Calculated properties

Within r2SCAN with HSE06 band edges, the As_i defect in ordered Ga0.75Al0.25P (P-43m) (ordered alloy) (remark: a lower state may be missing; such peaks were too low in GaN) is found to have an E_em (radiative h⁺ capture, initial charge -1) of 1.08 eV. Interstitial Ag in B-Nb2O5 (C2/c) was studied in r2SCAN with HSE06 band edges (remark: a lower state may be missing; a charge may not be stable; such peaks were too low in GaN), where its vertical emission energy for radiative electron capture by the +2 state equals 1.53 eV.